First-principles data

r2SCAN+rVV10 gives C<sub>4</sub>H<sub>4</sub>ClCuN<sub>2</sub>S (#2) a ratio of bulk modulus to shear modulus of 2.26, a v<sub>l</sub> of 3.74 km/s, a shear-wave speed c<sub>s</sub> of 1.97 km/s, a mean sound velocity v<sub>m</sub> of 2.21 km/s, a θ<sub>D</sub> of 289 K and a minimal lattice thermal conductivity (k<sub>min</sub>) of 0.83 W m⁻¹ K⁻¹.